Computed values

- GaN(10-10), with one NH2 on each top Ga and one H on each top N, etch step *Ga + *NH + HF(g) + HF(g) → *Ga-F + *NH-H + HF(g) (HF splitting its H-F bond over Ga and NH, with a second HF as the proton's relay), 0.99 nm² cell: r2SCAN+rVV10 (remark: other bonds change too; the saddle covers only a later part of the step; the saddle may be that of another motion) change in the slab's outward dipole per simulation cell on going from the unreacted surface to the saddle point -0.52 e Å
- AlN (0001) surface, H-covered, reaction N2H4(g) + H* → N2H3* + H2(g) (exchange with a surface group; the molecule's H atom bonds to the surface group's H atom, and the rest of the molecule stays on the surface) at a surface Al atom, top layer 75% H-covered, surface cell of 1.00 nm²: r2SCAN+rVV10 (remark: other bonds change too) change in outward dipole moment per cell from the pre-reaction to the post-reaction surface (any gaseous product removed) 0.80 e Å
- bixbyite In₂O₃(111), hydroxylated, bridging OH at 3.4 per nm², etch step *In + *OH + HF(g) + H2O(g) → *In-F + H2O(g) + H2O(g) (HF turning OH into H2O, with H2O as the proton's relay), 1.78 nm² slab model: r2SCAN+rVV10 change in outward dipole moment per cell after the reaction step and removal of any gaseous product, relative to the surface before the step -0.24 e Å
- clean alpha-Al₂O₃ (11̄02), etch step CHF3(g) → CHF2 (on 1 Al and 1 O) + F (on 1 Al) (CHF3 breaking its C-F bond), 1.22 nm² slab model: r2SCAN+rVV10 shift in the cell's outward dipole moment in the adsorbed-product state, referenced to the surface before the step -0.29 e Å
- Si(100)-(2×1):H with one H per dimer atom, etch step (*Si)2(*SiH)SiH + H2O2(g) → (*Si)(*SiH)SiH(OH) + *Si(OH) (H2O2 breaking the Si-Si back bond; biaxially strained by -2%), 1.14 nm² slab model: r2SCAN+rVV10 change in outward dipole moment per cell after the reaction step and removal of any gaseous product, relative to the surface before the step 0.12 e Å
- (101)-oriented alpha-cristobalite SiO₂ with a silanol number of 4.9 OH/nm2 (all single silanols), reaction O-GaEt(OH)* + H2O → O-Ga(OH)2* + C2H6 (co-reactant's ligand exchange; following O-H* + GaEt3 → O-GaEt2* + C2H6 and then O-GaEt2* + H2O → O-GaEt(OH)* + C2H6; the grafted Ga is bonded to one O and one OH of the surface), lateral cell size 1.63 nm²: r2SCAN+rVV10 change in outward dipole moment per cell from the pre-reaction to the post-reaction surface (any gaseous product removed) -0.61 e Å
- bare (110) face of InP, reaction In(CH3)3(g) → In(CH3)2* + CH3* (dissociative adsorption; In(CH3)2 goes to the P atom and CH3 to the In atom) at two top atoms that face each other across a trough (bare In and bare P), lateral cell size 1.47 nm²: r2SCAN+rVV10 Δμ⊥ of the cell (outward), products adsorbed relative to the surface before the step 0.31 e Å
- Si0.5Ge0.5(100)-(2×1), with one F on each dimer atom, etch step (*Ge)(*GeF)(*Si)SiF + F2(g) → (*GeF)(*Si)SiF2 + *GeF (F2 breaking the Si-Ge back bond), at the Si that starts bonded to F at 1.59, Si at 2.35, Ge at 2.39 and Ge at 2.47 Å, whose 2.39 Å bond breaks, 1.22 nm² cell: r2SCAN+rVV10 (remark: one random arrangement of the alloy) change in outward dipole moment per cell after the reaction step and removal of any gaseous product, relative to the surface before the step -0.08 e Å